- Sn$_2$Sc$_6$N (Fm$\bar{3}$m), (111) surface plane, thickness t = 20.5 Å: r2SCAN+D3(BJ)-ATM work function 3.8 eV
- Al$_4$Pd$_3$Mn (P4/mmm), (110) surface plane, thickness t = 10.5 Å: HSE12 (remark: doubtful) work function 4.8 eV
- Al$_2$CoY (Cmcm), (001) surface plane, thickness t = 3.5 Å: SOGGA work function 3.6 eV
- Ag3Al, (11-20) film, about 9 Å thick, with Zn for the outermost Ag: HSE work function 4.1 eV